Calculated properties

GGA-PBEsol predicts that ordered Sn0.5Ge0.5Se0.5Te0.5 (space group P4/mmm) (remark: without LO-TO splitting) has a highest-frequency Γ mode without LO–TO splitting of 122 1/cm.

PBE+rVV10L gives ordered IrGe0.5Si0.5 (space group P21) (-1.5% (001) biaxial strain) a computed electronic band gap of 0.00 eV.

LDA gives the scandium gallium aluminum antimonide Sc2GaAl2Sb5 (space group Cm) (Cm ordering, 50% unlike pairs) (remark: doubtful: it includes the strain energy of another functional's geometry) an energy per atom referenced to the Imm2 atomic arrangement of 2.511 meV per atom.

GGA-PBEsol gives PtCdAl2 (space group P-3m1) a formation enthalpy of -0.41 eV atom⁻¹.

non-SCC DFTB (tight binding) gives O2Si (space group C2) (applied [100]–[010] shear of +1.2%) an energy relative to the unstrained structure of 0.036 meV per atom and a tangential stress of 0.071 GPa.

GGA-PBE gives BaSrZrTiO6 (space group P42/m) an effective mass of electrons of 0.60 m₀.

MACE-MPA-0 (machine-learned potential) predicts that the strontium calcium palladium oxide SrCa2Pd3O6 (space group Cmmm) (remark: without LO-TO splitting) has a highest-frequency Γ mode without LO–TO splitting of 579 1/cm.

MS2 gives Ge2Se3Sn (space group Immm) (remark: doubtful: it includes the strain energy of another functional's geometry) a formation enthalpy of -0.23 eV atom⁻¹.